{"compound": "tetragonal Ti5Mn4Co(110) slab", "space_group": "P4/mmm, No. 123", "system": "slab thickness = 6.2 Å", "method": "SevenNet-l3i5 (machine-learned potential)", "surface energy [J m⁻²]": 1.98}
{"compound": "SrPO3F", "space_group": "P21/c", "system": "(001) surface, 6.9 Å film", "method": "r2SCAN meta-GGA", "surface energy [J m⁻²]": 0.36}
{"compound": "hexagonal Nb4AlC2P(11-20) slab", "space_group": "P-6m2, No. 187", "system": "slab thickness = 4.8 Å", "method": "r2SCAN meta-GGA", "surface energy [J m⁻²]": 2.50}
{"compound": "orthorhombic dilithium metasilicate(110) slab", "space_group": "Cmc2_1, No. 36", "system": "slab thickness = 14.0 Å", "method": "WC", "remark": "doubtful: it includes the strain energy of another functional's geometry", "surface energy [J m⁻²]": 0.97}
{"compound": "tetragonal NbCuAl(110) slab", "space_group": "I4mm, No. 107", "system": "slab thickness = 12.2 Å", "method": "PET-OMat-S (machine-learned potential)", "surface energy [J m⁻²]": 1.84}
{"compound": "SrMg2As2", "space_group": "P-3m1", "system": "(10-11) surface, 10.1 Å film", "method": "DFT (PBEsol)", "surface energy [J m⁻²]": 0.56}
{"compound": "tetragonal In2Ga3P5(100) slab", "space_group": "I-4m2, No. 119", "system": "slab thickness = 4.0 Å", "method": "vdW-DF3-opt2", "remark": "doubtful: it includes the strain energy of another functional's geometry", "surface energy [J m⁻²]": 0.70}
{"compound": "Pb3Sn2S4Se", "space_group": "I4mm", "system": "(100) surface, 8.3 Å film", "method": "r²SCAN+rVV10", "surface energy [J m⁻²]": 0.34}
{"compound": "monoclinic In2Al(001) slab", "space_group": "C2/c, No. 15", "system": "slab thickness = 6.7 Å", "method": "HSE06 hybrid DFT", "remark": "doubtful: it includes the strain energy of another functional's geometry", "surface energy [J m⁻²]": 0.51}
{"compound": "rhombohedral Ti2NAs(11-20) slab", "space_group": "R3m, No. 160", "system": "slab thickness = 4.7 Å", "method": "r2SCAN meta-GGA", "surface energy [J m⁻²]": 1.76}
{"compound": "tetragonal TiTa(001) slab", "space_group": "P4/nmm, No. 129", "system": "slab thickness = 6.4 Å", "method": "r²SCAN+rVV10", "remark": "doubtful: it includes the strain energy of another functional's geometry", "surface energy [J m⁻²]": 1.77}
{"compound": "TiCo6Al5", "space_group": "Cmmm", "system": "(010) surface, 18.1 Å film", "method": "MACE-MPA-0 (machine-learned potential)", "surface energy [J m⁻²]": 1.96}
{"compound": "HfNi2Si2", "space_group": "P4/nmm", "system": "(100) surface, 7.4 Å film", "method": "HSE06 hybrid DFT", "remark": "doubtful: it includes the strain energy of another functional's geometry", "surface energy [J m⁻²]": 2.16}
{"compound": "tetragonal Nb5S2(110) slab", "space_group": "I4/mmm, No. 139", "system": "slab thickness = 11.8 Å", "method": "HSE06 hybrid DFT", "remark": "doubtful: it includes the strain energy of another functional's geometry", "surface energy [J m⁻²]": 1.59}
{"compound": "monoclinic La2Mo2C3(010) slab", "space_group": "C2/m, No. 12", "system": "slab thickness = 6.9 Å", "method": "PET-MAD-S 1.6 (machine-learned potential)", "surface energy [J m⁻²]": 1.72}
{"compound": "ScAu3", "space_group": "Pmmn", "system": "(001) surface, 10.0 Å film", "method": "DFT-LDA", "remark": "doubtful: it includes the strain energy of another functional's geometry", "surface energy [J m⁻²]": 1.37}
{"compound": "Ta4FeCo", "space_group": "I422", "system": "(100) surface, 9.0 Å film", "method": "HSE06 hybrid DFT", "remark": "doubtful: it includes the strain energy of another functional's geometry", "surface energy [J m⁻²]": 3.14}
{"compound": "Rb2CdF2Cl2", "space_group": "I4/mmm", "system": "(100) surface, 9.1 Å film", "method": "DFT-LDA", "remark": "doubtful: it includes the strain energy of another functional's geometry", "surface energy [J m⁻²]": 0.41}
{"compound": "tetragonal Mg2IrSi2(100) slab", "space_group": "P4/mbm, No. 127", "system": "slab thickness = 9.3 Å", "method": "HSE12s+SOC", "remark": "doubtful: it includes the strain energy of another functional's geometry", "surface energy [J m⁻²]": 1.76}
{"compound": "hexagonal Sc2InSe(11-20) slab", "space_group": "P6_3/mmc, No. 194", "system": "slab thickness = 9.1 Å", "method": "HSE06 hybrid DFT", "remark": "doubtful: it includes the strain energy of another functional's geometry", "surface energy [J m⁻²]": 0.99}
{"compound": "hexagonal BaPdAs(11-20) slab", "space_group": "P-6m2, No. 187", "system": "slab thickness = 10.8 Å", "method": "PET-MAD-S 1.6 (machine-learned potential)", "surface energy [J m⁻²]": 0.84}
{"compound": "trigonal CsNaHgF6(11-20) slab", "space_group": "P312, No. 149", "system": "slab thickness = 11.8 Å", "method": "r2SCAN meta-GGA", "remark": "doubtful: it includes the strain energy of another functional's geometry", "surface energy [J m⁻²]": 0.26}
{"compound": "Hf2Ti3Ge4", "space_group": "P21/c", "system": "(010) surface, 3.4 Å film", "method": "DFT (PBEsol)", "surface energy [J m⁻²]": 2.32}
{"compound": "Sc3Zn4Al2", "space_group": "C2/m", "system": "(001) surface, 21.8 Å film", "method": "PET-OMAD-S (machine-learned potential)", "surface energy [J m⁻²]": 1.28}